Simulation summary

With PBEsol, we obtain for the solute element Mn at the (111)-oriented free surface of cubic Cu (space group Fm-3m, #225) (fcc-site adsorption of atomic Mn on the terrace, line density 1 per 7.6 Å of step, non-reconstructed (332) vicinal face with close-packed B steps (triangular risers), 11.7 Å terrace width) a Mn site moment, m(Mn) of 4.2 μB.